Within HSE06 ΔSCF on r2SCAN+rVV10 geometries, a surface Al atom (bonded to 3 N, and to Cl of the adsorbate; level with the adsorbate-free surface's top heavy atom) beside reacted AlMe2Cl (split into CH3AlCl (on Al and N) and CH3 (on Al)) on pristine AlN (10-10) facet (coverage = 1.08/nm2) (remark: its lab check passed, but had no case like this; other products may be lower) is found to have an E_B(Al 2p3/2) − E_B(substrate Al 2p3/2) of 0.69 eV.